Calculated properties

Mn2CoGaC in P4/mmm, no. 123; r²SCAN + SOC; magnetocrystalline anisotropy constant: -0.47 MJ/m³; magnetocrystalline energy: -0.058 meV per magnetic atom
MnFeAl in P4/nmm, no. 129; r²SCAN + SOC; magnetocrystalline anisotropy constant: -0.95 MJ/m³; magnetocrystalline energy: -0.12 meV per magnetic atom
CrIr3 in Pmmn, no. 59; r²SCAN + SOC; magnetocrystalline anisotropy constant: 3.88 MJ/m³; magnetocrystalline energy: 1.3 meV per magnetic atom
MnB4 in Pnnm; r²SCAN + SOC; magnetocrystalline anisotropy constant: 0.021 MJ/m³; magnetocrystalline energy: 0.0047 meV per magnetic atom
Mn2Co4Sn2C in I4/mmm; r²SCAN + SOC; magnetocrystalline anisotropy constant: 0.16 MJ/m³; magnetocrystalline energy: 0.019 meV per magnetic atom
MnNi14Al in P4/mmm, no. 123; r²SCAN + SOC; magnetocrystalline anisotropy constant: -0.25 MJ/m³; magnetocrystalline energy: -0.018 meV per magnetic atom
Ti3MnPd12 in P4/mmm, no. 123; r²SCAN + SOC; magnetocrystalline anisotropy constant: -0.12 MJ/m³; magnetocrystalline energy: -0.18 meV per magnetic atom
Cs2AgVCl6 in C2/m, no. 12; r²SCAN + SOC; magnetocrystalline anisotropy constant: 0.0038 MJ/m³; magnetocrystalline energy: 0.0065 meV per magnetic atom
InV(BF4)F2 in P1, no. 1; r²SCAN + SOC; magnetocrystalline anisotropy constant: 0.013 MJ/m³; magnetocrystalline energy: 0.011 meV per magnetic atom
YFeGe2O7 in C2/m, no. 12; r²SCAN + SOC; magnetocrystalline anisotropy constant: 0.12 MJ/m³; magnetocrystalline energy: 0.11 meV per magnetic atom
FeNi15Al4 in P4/mmm, no. 123; r²SCAN + SOC; magnetocrystalline anisotropy constant: -0.081 MJ/m³; magnetocrystalline energy: -0.018 meV per magnetic atom
Sc5CoIn4 in P4/mmm, no. 123; r²SCAN + SOC; magnetocrystalline anisotropy constant: -0.0013 MJ/m³; magnetocrystalline energy: -0.0017 meV per magnetic atom
Ti4VRu3 in Pmmm, no. 47; r²SCAN + SOC; magnetocrystalline anisotropy constant: 0.077 MJ/m³; magnetocrystalline energy: 0.057 meV per magnetic atom
V3Cr3Si2 in Pmm2, no. 25; r²SCAN + SOC; magnetocrystalline anisotropy constant: 0.015 MJ/m³; magnetocrystalline energy: 0.0045 meV per magnetic atom
NiPt3 in Pnma, no. 62; r²SCAN + SOC; magnetocrystalline anisotropy constant: 4.30 MJ/m³; magnetocrystalline energy: 1.6 meV per magnetic atom; anisotropy field B_a: 28 T; dimensionless magnetic hardness (κ): 5.94; theoretical maximum energy product: 31 kJ/m³
MnFe14Co in Cmmm, no. 65; r²SCAN + SOC; magnetocrystalline anisotropy constant: 0.038 MJ/m³; magnetocrystalline energy: 0.0028 meV per magnetic atom; anisotropy field B_a: 0.036 T; dimensionless magnetic hardness (κ): 0.08; theoretical maximum energy product: 74 kJ/m³
Ti3Te in Pm-3m, no. 221; r²SCAN + SOC; magnetocrystalline anisotropy constant: -0.10 MJ/m³; magnetocrystalline energy: -0.015 meV per magnetic atom
MnRhGe in P63/mmc, no. 194; r²SCAN + SOC; magnetocrystalline anisotropy constant: 1.83 MJ/m³; magnetocrystalline energy: 0.49 meV per magnetic atom
HfFe2SiC in Cmcm; r²SCAN + SOC; magnetocrystalline anisotropy constant: 0.89 MJ/m³; magnetocrystalline energy: 0.17 meV per magnetic atom
Ca3Mn(SO4)2(OH)6·3H2O in P63/mmc, no. 194; r²SCAN + SOC; magnetocrystalline anisotropy constant: -0.0002 MJ/m³; magnetocrystalline energy: -0.0004 meV per magnetic atom
LiGdRhSb in F-43m; r²SCAN + SOC; magnetocrystalline anisotropy constant: -0.56 MJ/m³; magnetocrystalline energy: -0.26 meV per magnetic atom
Cu2MnTiS4 in I-42m; r²SCAN + SOC; magnetocrystalline anisotropy constant: 0.0081 MJ/m³; magnetocrystalline energy: 0.0078 meV per magnetic atom
pyrochroite Mn(OH)2; r²SCAN + SOC; magnetocrystalline anisotropy constant: 0.075 MJ/m³; magnetocrystalline energy: 0.020 meV per magnetic atom
VCrC in Fdd2; r²SCAN + SOC; magnetocrystalline anisotropy constant: 0.11 MJ/m³; magnetocrystalline energy: 0.022 meV per magnetic atom